Calculated properties

We ran DFT (PBEsol) on the band of the Hf-O stretch of OH bonded to Hf (mixed with the motion of the slab's own bonds; the higher in wavenumber of 2 such; one mode per cell) at the reacting site before the step O-H* + O-Hf(OH)3* → (O)2Hf(OH)2* + H2O (earlier: HfCl4 binds at O-H and loses Cl as HCl, then H2O replaces the grafted group's Cl with OH, releasing HCl (three times)) on amorphous SiO2 with 4.1 OH per nm² (1.5 nm² cell) (remark: such values missed their lab check in r2SCAN+rVV10; one small patch, and a learned potential made the glass; less sure, as it couples to atoms that were held) and found that its harm. freq. is 699 cm-1.